Computed values

crystal; symmetry; system; theory; result
chalcopyrite GaAlAs2; I-42d; start: r²SCAN; GW (G0W0@r²SCAN); theoretical band gap 2.29 eV
cinnabar (mercury(II) sulfide); P3121; carriers: holes, per-atom: 0.05; r²SCAN; "superconducting temperature with 0.05 holes per atom in r2SCAN 0.0 K; superconducting temperature by anisotropic theory with 0.05 holes per atom in r2SCAN 0.0 K; electron-phonon coupling λ with 0.05 holes per atom in r2SCAN 0.19; logarithmic mean energy of the phonons that couple with 0.05 holes per atom in r2SCAN 7.7 meV"
Na5InSe4; Pbca; -; r²SCAN+rVV10; volume 28.6 Å³ per atom
Ge2Te3; P-31m; -; r²SCAN+rVV10; "shear modulus 14 GPa; Young's modulus 36 GPa"